Computed values

We ran DFT-PBEsol on LaMg2Zn2 in I4/mmm and found that its formation energy is -0.2 eV atom⁻¹.
We ran DFT-r2SCAN on NaKAuAs in Ama2 and found that its formation energy is -0.6 eV atom⁻¹.
When Ta3NbCo4Si4 in P-43m is calculated with GAM, the formation energy is -0.4 eV atom⁻¹.
When Y3Ni2CuAl3 in P-62m is calculated with MACE-MPA-0 (machine-learned potential), the formation energy is -0.5 eV atom⁻¹.
When PtZr2S3Se3 in P3m1 is calculated with rVV10, the formation energy is -1.1 eV atom⁻¹.
We ran PET-OMat-S (machine-learned potential) on Sc4PAsBi2 in P2/m and found that its formation energy is -1.0 eV atom⁻¹.
We ran OFR2 on Cs3Na3As2 in R-3m and found that its formation energy is -0.4 eV atom⁻¹.
When AgSc4Zr in P4/mmm is calculated with DFT-r2SCAN, the formation energy is -0.1 eV atom⁻¹.